* Zr2RuGe (P21/m): GGA-PBEsol elastic-constant Debye temperature T_D 308.2 K
* ordered HfSe0.5S0.5 (Imma): GGA-PBEsol elastic-constant Debye temperature T_D 316.1 K
* Ba2CN2O (R-3m): GGA-PBEsol elastic-constant Debye temperature T_D 205.5 K
* Ti4AuAg (Cmmm): GGA-PBEsol elastic-constant Debye temperature T_D 322.9 K
* ordered BeZnS0.5Te1.5 (P-4m2): GGA-PBEsol elastic-constant Debye temperature T_D 290.4 K
* LaN3W (Cmcm): GGA-PBEsol elastic-constant Debye temperature T_D 365.0 K
* ordered Cs0.5K0.5MgSb0.25P0.75 (I4mm): GGA-PBEsol elastic-constant Debye temperature T_D 232.7 K
* In3Ta (I4/mmm): GGA-PBEsol elastic-constant Debye temperature T_D 268.3 K
* CaHSbZn (R-3m): GGA-PBEsol elastic-constant Debye temperature T_D 320.0 K
* K2Li2O4Th (C2/m): GGA-PBEsol elastic-constant Debye temperature T_D 300.7 K
* As2CdCuP2Sr4 (Pm): GGA-PBEsol elastic-constant Debye temperature T_D 167.2 K
* La3RuSb (Pm-3m): HSE elastic-constant Debye temperature T_D 193.8 K
* AuRhCu2 (P4/mmm): HISS (remark: doubtful: it relaxed to a cell whose proportions differ from the given one's by over 8%) elastic-constant Debye temperature T_D 269.4 K
* AgCaGaMg (F-43m): GGA-PBEsol elastic-constant Debye temperature T_D 257.0 K
* LaLu5O12W (P1): GGA-PBEsol elastic-constant Debye temperature T_D 368.2 K
* WGe3O8 (Immm): PET-OMAD-S (machine-learned potential) elastic-constant Debye temperature T_D 616.2 K
* Ag5BiF8 (C2/m): GGA-PBEsol elastic-constant Debye temperature T_D 124.6 K
* ordered CdSiP0.5Sb1.5 (C2): PBEsol0+SOC elastic-constant Debye temperature T_D 271.4 K
* H4I3NSn (R3): GAM elastic-constant Debye temperature T_D 94.08 K
* Ag3FTe (R3): GGA-PBEsol elastic-constant Debye temperature T_D 154.4 K
* Al3N2P (P3m1): BEEF-vdW elastic-constant Debye temperature T_D 680.0 K
* NiMgGa (Amm2): GGA-PBEsol elastic-constant Debye temperature T_D 375.6 K
* AgCu2Ti (I-4m2): GGA-PBEsol elastic-constant Debye temperature T_D 315.3 K
* NbRh2Al (P4/mmm): GGA-PBEsol elastic-constant Debye temperature T_D 474.8 K
* Hg2MgS6Zn3 (P3m1): GGA-PBEsol elastic-constant Debye temperature T_D 249.0 K
* AlGa4N3PSb (Cm): PET-MAD-S 1.6 (machine-learned potential) elastic-constant Debye temperature T_D 447.3 K
* ordered CuIn0.5Ga0.5O2 (P2/m): GGA-PBEsol elastic-constant Debye temperature T_D 397.6 K
* ordered Ga0.25Al0.75P0.75Sb0.25 (R3m): GGA-PBEsol elastic-constant Debye temperature T_D 409.6 K
* Al2As3Ga (Immm): DFT-LDA elastic-constant Debye temperature T_D 306.2 K
* Al3P3S3Tl2 (Pm): GGA-PBEsol elastic-constant Debye temperature T_D 245.9 K
* Ca2O6SbY (R3): GGA-PBEsol elastic-constant Debye temperature T_D 530.5 K
* BeS4Zn3 (P-4m2): GGA-PBEsol elastic-constant Debye temperature T_D 407.4 K